{"compound": "amorphous multicomponent oxide with In, Ga and Zn cations in a mole ratio of 4:2:3", "system": "O atom (bonded to 2 In and 1 Ga at 1.87 to 2.22 Å), defect-free, quenched sample 1", "method": "HSE06 on r2SCAN geometries", "remark": "such values missed their lab check; a learned potential made the glass", "¹⁷O quadrupole coupling constant (C_Q) [MHz]": 2.19}
{"compound": "bare alpha-Al2O3 (0001)", "system": "C atom (bonded to 2 F and C, and to O of the surface) of intact adsorbed hexafluorobutadiene, coverage 0.73 per nm²", "method": "r2SCAN ΔSCF on r2SCAN+rVV10 geometries", "remark": "not checked against measurements", "chemical shift ΔEb of the carbon 1s binding energy relative to carbon bonded to 2 fluorine atoms and to carbon in C4F6 vapour [eV]": 0.62, "initial-state C 1s CLS vs. C with 2 F and one C as nearest neighbors in C4F6 vapor [eV]": 1.21, "C 1s final-state shift vs. C with 2 F and one C as nearest neighbors in C4F6 vapor [eV]": -0.59}
{"compound": "CoAl", "space_group": "Pm-3m", "system": "free-standing 1.31 nm diameter [110] nanowire, 48 atoms per repeat, as Al24Co24", "method": "DFT-PBEsol", "average bond length change upon relaxation from the ideal cut [%]": -0.8, "maximum transverse internuclear separation d_max in the wire [Å]": 12.5}
{"compound": "the gas-phase dissociation WCp(CO)2 → WCp(CO) + CO", "method": "r2SCAN-D4//ωB97X-D3(BJ)", "remark": "not checked against measurements; a ground state's spin is unsure", "bond dissociation energy at 0 K [eV]": 2.69}
{"compound": "otherwise H-covered Si(001)-2×1 with rebonded SB steps", "system": "reaction SiH2Cl2(g) → SiHCl2* + H* (dissociative adsorption) at two neighbouring rebonded atoms at a step's foot (bare Si and bare Si), 4.73 nm² cell", "method": "r2SCAN+rVV10", "TS distance between the two Si atoms that become bonded [Å]": 3.06, "R(H-Si) in the transition-state geometry, new bond [Å]": 2.21, "d(Si–H) at the TS (bond cleaved) [Å]": 1.52, "lower bound on the magnitude of the imaginary frequency at the transition state [cm-1]": 201}
{"compound": "Au_4 cluster on monolayer MoS2", "system": "lowest form found, unreacted with the surface", "method": "r2SCAN+rVV10", "remark": "this method missed its lab check", "energy per atom to break the cluster up completely into isolated adatoms on the surface [eV]": 1.28, "E_detach (one atom to an isolated adatom) [eV]": 1.96, "formation energy per metal atom (reference: bulk metal) [eV]": 1.49, "binding energy per atom relative to free atoms (positive = bound) [eV]": 2.33, "fragmentation energy into adsorbed clusters of 2 and 2 atoms [eV]": 1.30}
{"compound": "gas-phase dissociative ionization e⁻ + RhMe(CO)2 → RhMe(CO)⁺ + CO + 2 e⁻", "method": "CCSD(T)//ωB97X-D3(BJ)", "remark": "not checked against measurements", "thermochemical onset at 0 K [eV]": 9.34}
{"compound": "gas-phase reaction MoOCl4 + Si(CH3)(OSiH3)3 → MoO(CH3)Cl3 + SiCl(OSiH3)3", "system": "second reactant: a molecular model of a methyl; surface modeled: a low-k organosilicate", "method": "transition-state theory with Eckart tunneling on PW6B95-D3(BJ)//ωB97X-D3(BJ)", "remark": "not checked against measurements", "log₁₀[k∞(100 °C)/(cm³ molec⁻¹ s⁻¹)]": -39.1, "log₁₀[k∞(200 °C)/(cm³ molec⁻¹ s⁻¹)]": -34.3, "log₁₀[k∞(300 °C)/(cm³ molec⁻¹ s⁻¹)]": -31.2, "log₁₀[k∞(400 °C)/(cm³ molec⁻¹ s⁻¹)]": -28.9}
{"compound": "Ca/Hf co-substituted wurtzite AlN with cation-site fractions of 8.33% Ca and 8.33% Hf", "system": "(0001) film at +1% biaxial strain, one quasi-random Al40Ca4Hf4N48 cell", "method": "DFT (LDA)", "remark": "the same calculation in r2SCAN+rVV10 missed its lab check", "ordinary component of the high-frequency dielectric tensor, E ⊥ c": 4.96, "εzz^∞ (z ∥ c)": 5.22}
{"compound": "the gas-phase reaction SiCl(NH2)3 → SiCl(NH2)2 + NH2", "method": "ωB97M-V//PBE0-D3(BJ)", "remark": "not checked against measurements", "bond dissociation enthalpy, ΔH_298 [kJ/mol]": 474.7, "reaction free energy at 298 K and 1 bar [kJ/mol]": 423, "reaction free energy at 500 K and 1 bar [kJ/mol]": 387, "reaction free energy at 700 K and 1 bar [kJ/mol]": 353}
{"compound": "gas-phase dissociative ionization e⁻ + ZnEt2(NMe3) → ZnEt2 + NMe3⁺ + 2 e⁻", "method": "B2GP-PLYP-D3(BJ)//ωB97X-D3(BJ)", "remark": "not checked against measurements", "thermochemical onset at 0 K [eV]": 8.16}
{"compound": "C2H4* → CH2CH* + H* on Mo(321)", "method": "RPBE//rev-vdW-DF2", "activation energy from the adsorbed reactant [eV]": 0.61, "ETS − E(gas-phase reactant) [eV]": -0.18}